Calculated properties

When monoclinic ordered AuAlS1.5Se0.5 (No. 5) is calculated with r2SCAN, the electron effective mass m* is 0.34 m_0.
When trigonal ordered Mg0.25Zn0.75Se0.5Te0.5 (No. 156) is calculated with vdW-DF-cx, the electron effective mass m* is 0.11 m_0.
We ran SG4 on trigonal K2FrF3 (No. 164) and found that its electron effective mass m* is 0.41 m_0.
We ran LDA on orthorhombic Ba3SSe2 (No. 71) (remark: doubtful) and found that its electron effective mass m* is 0.38 m_0.